## MnFeNi₂ (P4/mmm)
MEAM (force field) results
remark: doubtful: it relaxed to a cell whose proportions differ from the given one's by over 8%
bulk modulus K: 170 GPa